formula & symmetry & system & method & result \\
\hline
ordered Mg0.4Cd0.6Se0.2Te0.8 & Cm, No. 8 & uniaxial [010] strain of +3% & GGA-PBE & orientationally averaged effective hole mass (harmonic average) 0.269 m_0; E_strained − E_unstrained 3.411 meV atom⁻¹; longitudinal stress in uniaxial tension (+) or compression (−) 1.109 GPa \\
antiperovskite ClNa3O & - & ε_biax = +1% in the (111) plane & PBEsol+D3(BJ) & orientationally averaged effective hole mass (harmonic average) 1.643 m_0; E_strained − E_unstrained 0.754 meV atom⁻¹; mean in-plane stress (negative in compression) 0.728 GPa \\